Simulation summary

Q: What does r²SCAN+U give for NiCoAsO6 [P-31c]?
A: The average atomic basin volume of nickel from Bader analysis is 8.5 Å^3, the average atomic basin volume of cobalt from Bader analysis is 6.5 Å^3, the average atomic basin volume of arsenic from Bader analysis is 5.8 Å^3 and the average atomic basin volume of oxygen from Bader analysis is 10.7 Å^3.

Q: What does r²SCAN give for K2SiO2(NH2)2 [P21/c]?
A: The average atomic basin volume of potassium from Bader analysis is 18.9 Å^3, the average atomic basin volume of silicon from Bader analysis is 3.1 Å^3, the average atomic basin volume of oxygen from Bader analysis is 18.1 Å^3, the average atomic basin volume of nitrogen from Bader analysis is 17.0 Å^3 and the average atomic basin volume of hydrogen from Bader analysis is 3.4 Å^3.

Task: estimate the r²SCAN result for NpAl2 [Fd-3m].
Answer: average atomic basin volume of neptunium from Bader analysis 23.5 Å^3 and average atomic basin volume of aluminum from Bader analysis 18.6 Å^3

Task: estimate the r²SCAN+U result for Li3Cr2VO6 [C2/m].
Answer: average atomic basin volume of lithium from Bader analysis 2.9 Å^3, average atomic basin volume of chromium from Bader analysis 7.5 Å^3, average atomic basin volume of vanadium from Bader analysis 7.6 Å^3 and average atomic basin volume of oxygen from Bader analysis 12.4 Å^3

Q: What does r²SCAN give for Bi2 Pd8 Pt1 [Immm, orthorhombic]?
A: The average atomic basin volume of palladium from Bader analysis is 16.5 Å^3, the average atomic basin volume of platinum from Bader analysis is 17.5 Å^3 and the average atomic basin volume of bismuth from Bader analysis is 20.3 Å^3.

Q: What does r²SCAN give for Ca1 Pd3 Zr2 [P4/mmm, tetragonal]?
A: The average atomic basin volume of calcium from Bader analysis is 14.8 Å^3, the average atomic basin volume of zirconium from Bader analysis is 14.2 Å^3 and the average atomic basin volume of palladium from Bader analysis is 25.9 Å^3.

Q: What does r²SCAN+U+rVV10 give for Ag1 Cl6 Cu1 Rb2 [I4/mmm, tetragonal]?
A: The average atomic basin volume of rubidium from Bader analysis is 26.9 Å^3, the average atomic basin volume of silver from Bader analysis is 15.9 Å^3, the average atomic basin volume of copper from Bader analysis is 10.4 Å^3 and the average atomic basin volume of chlorine from Bader analysis is 27.6 Å^3.

Task: estimate the r²SCAN result for Mg5 Rh3 [I4/mmm, tetragonal].
Answer: average atomic basin volume of magnesium from Bader analysis 5.9 Å^3 and average atomic basin volume of rhodium from Bader analysis 32.5 Å^3